Calculated properties

* NiRu2Ga3 (Cmmm, No. 65): DFT (r2SCAN) unscreened plasma energy of free electrons 4.78 eV, least unscreened plasma energy over polarisations 4.06 eV, lowest plasmon 19.82 eV, sunlight absorbed by an opaque piece 46 %, daylight through a 10 nm film 27 %, width of hyperbolic range 0.00 eV
* NiS2O6 (R3, No. 146): r2SCAN+U+rVV10 volume 12.5 Å³/atom
* barium platinate (C2/m, No. 12): hybrid DFT (HSE06) calculated band gap 3.54 eV
* BaAgAuGeS4 (C2, No. 5): r2SCAN+rVV10 electron mass (at 5° from [10−1]) 0.38 m_e, electron mass (along b) 0.43 m_e, electron mass (at 21° from [101]) 0.51 m_e